{"compound": "BaS3Te", "space_group": "Pnma, #62", "method": "r2SCAN+rVV10", "V/N [A^3/atom]": 28.2}
{"compound": "AsBa7O48W16", "space_group": "P1, #1", "method": "r2SCAN+U", "ΔEf [eV atom⁻¹]": -2.35}
{"compound": "indium tin sulfide In4SnS4", "space_group": "Pa-3, #205", "method": "r²SCAN", "electron DOS mass [m_e]": 0.19, "valence-band DOS effective mass [m_e]": 3.14, "smallest vertical gap to the next band up among states near the conduction band edge [eV]": 0.79, "effective electron mass mn* in the direction of lowest mass [m_e]": 0.19, "electron effective mass in the heaviest direction [m_e]": 0.19, "magnitude of the exchange splitting of the conduction band edge [eV]": 0.00}
{"compound": "GaZr3Te3", "space_group": "P21/m", "method": "r²SCAN", "bulk modulus [GPa]": 58}
{"compound": "YTiNi intermetallic", "space_group": "P4/nmm, #129", "system": "(001) slab, no spin", "method": "r²SCAN", "surface energy per unit area [J/m2]": 1.08}
{"compound": "cubic BaO3Sn", "space_group": "Pm-3m, #221", "method": "derived from r2SCAN, and from the RPA on the lowest face (on RPBE's orbitals, with r2SCAN's relaxation)", "Griffith critical stress intensity factor from the random-phase approximation [MPa √m]": 0.826}
{"compound": "scandium carbide Sc2C", "space_group": "P-3m1, #164", "method": "r2SCAN, for its lowest face", "surface energy [J/m2]": 0.97, "Φ [eV]": 3.77}
{"compound": "magnesium carbide Mg2C3", "space_group": "Pnnm, #58", "system": "O_i defect", "method": "the study of a defect (r2SCAN, against HSE06's band edges)", "E_f(defect) at EF = (EV + EC)/2 for the most favorable chemical potentials [eV]": 4.26, "midgap interstitial formation energy E_form relative to the elemental phase [eV]": -1.68}